DFT results

wurtzite AlN doped with 8.33% Gd on the cation sites ((0001) film at 0% biaxial strain, one quasi-random Al44Gd4N48 cell) was studied in GGA-PBEsol (remark: not checked against measurements), where its static dielectric tensor component ε_11 = ε_22 at constant strain (3 ∥ c) equals 9.09 and its static relative permittivity ε_r along c at constant strain equals 11.00.